Calculated properties

| formula | system | theory | remark | result |
|---|---|---|---|---|
| SiO2(101) (α-cristobalite) with a surface hydroxyl density of 4.9 nm⁻² in the form of single silanols | etch step (*O)2(*S)SiF + HCl(g) → (*O)(*S)SiClF + *OH (HCl breaking the Si-O back bond; S in place of one of the site's O neighbours), cell area 1.63 nm² | rev-vdW-DF2//r²SCAN+rVV10 | not checked against measurements | reactant adsorption energy before reaction (negative means binding) -0.31 eV; E(product) − E(separated reactants) 0.83 eV; product energy relative to the isolated reactants, at the most favourable site found 0.24 eV |
| Si(111), with one F on each top Si atom | etch step (*Si)3Si• + NF3(g) → (*Si)3SiF + NF2(g) (the dangling bond taking F from NF3), 1.15 nm² cell | HSE06-D3(BJ)//r²SCAN+rVV10 | not checked against measurements | reactant adsorption energy before reaction (negative means binding) -0.13 eV; ΔEr from isolated reactants to desorbed products -3.09 eV; energy change from the separated reactants to the products as adsorbed, desorption not included -3.17 eV; desorption energy (E_des) of the gas-phase product 0.08 eV |